Simulation summary

hybrid DFT (HSE06) predicts that tetragonal CdPb4S3Se2 [I4/mmm] has a mass per unit volume of 7.350 g/cc, an average nearest-neighbor distance of 2.766 angstrom, an a-axis length of 4.267 angstrom, a length of lattice vector c of 29.67 angstrom and an average Cd-site bond length (2 nearest neighbors) of 2.577 angstrom.